Zr4TeSe3 (I4mm) was studied in r2SCAN+D3(BJ)-ATM, where its heat of formation equals -1.32 eV atom⁻¹.